Compound & System & Theory & Remark & Activation energy of the defect's diffusivity (charge +1, 100 to 400 °C) [eV] & Log10 of the diffusivity's Arrhenius prefactor in cm²/s (charge +1, 100 to 400 °C) \\
\hline
hydrogen interstitial (H_i) in a-In-Sn-Zn-O with In:Sn:Zn = 1:1:1 & S2 (150-atom structural model) & HSE06 + transition-state theory with r2SCAN prefactors & a learned potential made the glass; the activation energy is too high, to judge by measurements on In-Ga-Zn oxides & 1.28 & -2.6 \\
interstitial H in amorphous In-Hf-Zn oxide (In:Hf:Zn = 3:1:2) & 145-atom sample no. 4 & r2SCAN + transition-state theory & a learned potential made the glass; the activation energy is too high, to judge by measurements on In-Ga-Zn oxides & 1.23 & -2.5 \\
interstitial H in amorphous In-Sn-Zn oxide (In:Sn:Zn = 3:1:2) & 145-atom sample no. 3 & HISS + transition-state theory with r2SCAN prefactors & a learned potential made the glass; the activation energy is too high, to judge by measurements on In-Ga-Zn oxides & 1.15 & -1.5 \\
hydrogen interstitial (H_i) in a-In-Ga-Zn-O with In:Ga:Zn = 1:1:2 & S3 (162-atom structural model) & HSE06 (relaxed in HSE06) + transition-state theory with r2SCAN prefactors & a learned potential made the glass; the activation energy is too high, to judge by measurements & 0.91 & -1.8 \\